Calculations on AlTi6W5 in No. 71 (+3% [100] uniaxial strain, lateral dimensions fixed) with PET-OMat-S (machine-learned potential) yield a strain energy per atom of 8.554 meV per atom and a σ (uniaxial, tension positive) of 5.551 GPa.